Simulation summary

When GeO2 (P42/mnm) is measured, a = 4.388, c = 2.859 Å (tetragonal, X-ray diffraction) and the density is 6.28 g/cm³ (rutile, 298 K). With PBE, we obtain for argutite (GeO2) a length of lattice vector a of 4.486 Å, a cell length c of 2.908 Å, a ρ_calc of 5.937 g/cc, a mean nearest-neighbour (NN) spacing of 1.901 Å, a shortest O–X distance (X in the first shell) of 1.901 Å and a longest O–X distance (X = first-shell neighbor) of 1.948 Å.